(100)-oriented cubic C1 Ru3 Th1 surface (Pm-3m, #221) / the study of adsorption in BEEF-vdW (on RPBE's structures) / standard deviation of the nitrogen adsorption energy over the BEEF-vdW ensemble 0.22 eV
(10-10)-oriented hexagonal C2 Mo1 W1 surface (P-6m2, #187) / the study of adsorption in BEEF-vdW (on RPBE's structures) / standard deviation of the nitrogen adsorption energy over the BEEF-vdW ensemble 0.25 eV